Within DFT-PBEsol, Cu2O (space group Pn-3m, no. 224) (remark: doubtful) is found to have a compression modulus of 130 GPa. Experimentally, it has a bulk modulus of 110 GPa (cuprite, 300 K, adiabatic).

SnGe6C (space group P3m1) (+3% uniaxial strain along [0001], other dimensions held) was studied in DFT-r2SCAN, where its density of states within about 0.2 eV of the Fermi energy equals 0.049 states/eV per atom, its E_strained − E_unstrained equals 10.29 meV atom⁻¹ and its σ (uniaxial, tension positive) equals 5.180 GPa.